HSE06 predicts that Ba₃S₄I₂ [C2/c] has a calculated band gap of 3.25 eV. r2SCAN predicts that AmLa₃Li₂Sb₂O₁₂ [P1] has an E above hull of 14 meV atom⁻¹, a cohesive energy (E_coh) of 5.61 eV per atom, a calculated density of 7.22 g/cc and a formation energy with SOC of -2.787 eV per atom. r2SCAN+SOC gives ZnK₂S₂ [Ibam] a spin-splitting energy ΔE (VB) of 0.00 meV, a VB spin-splitting coefficient α of 0.00 eV Å, a spin-splitting energy ΔE (CB) of 0.00 meV and a conduction band spin splitting parameter α_c of 0.00 eV Å. r2SCAN predicts that TiMnLa₂S₆ [P2₁/c] has a total magnetic moment per atom of 0.00 Bohr magnetons per atom. r2SCAN shifted to the HSE06 gap predicts that PuURbO₆ [C2/m] has a long-wavelength limit of the optical refractive index n_∞ of 2.06, an optical permittivity ε_opt of 4.23, a refractive index n (λ = 589 nm) of 2.17, a static electronic birefringence of 0.153, a refractive-index anisotropy at 589 nm of 0.233 and a direct absorption onset at α = 1 μm⁻¹ of 2.70 eV. r2SCAN+rVV10 predicts that InMg₂AgSe₄ [I4̄2m] has a hole effective mass in the ab plane of 1.0 m₀ and a c-axis hole effective mass of 1.5 m₀. r2SCAN gives Al₂Ni₃Ti [P4/mmm] an EFG tensor eigenvalue V_zz for Al of 0.12 ×10²¹ V/m², an EFG asymmetry parameter η at the Al site of 0.00, a magnitude of the Al quadrupole coupling constant of 0.424 MHz and a highest nuclear quadrupole resonance frequency of aluminum of 0.127 MHz. In the lab, GeS (phase not stated) shows a band gap of 1.65 eV (indirect, bulk). HSE06 predicts that GeS [R3m] has a calculated band gap of 0.62 eV. r2SCAN gives SnAs3 [Pmm2] a reflectivity at 450 nm of 64 %, a reflectivity at 550 nm of 62 %, a reflectivity at 633 nm of 67 % and a reflectivity at 650 nm of 67 %. r2SCAN gives Au₂Cu₃ [C2/m] an Im ε_inter at ħω = 3 eV of 7.4 and an Im ε_inter at ħω = 5 eV of 5.1. r2SCAN+rVV10 predicts that C₃H₃IO₂ [Cmce] has an average electron effective mass of 1.90 m₀. r2SCAN predicts that ZrRhSr₂O₆ [P1̄] has a mean Rh spin moment together with the spin it induces in its surroundings of 1 μB.